First-principles data

According to MACE-MPA-0 (machine-learned potential), Al₂Cr₆O (P-3m1) (remark: doubtful: it relaxed to a cell whose proportions differ from the given one's by over 8%) has a mean atomic volume of 16.6 Å^3/atom. At the DFT-PBEsol level, Au₄MgP₂ (P4₂/mnm) shows a mean atomic volume of 18.0 Å^3/atom.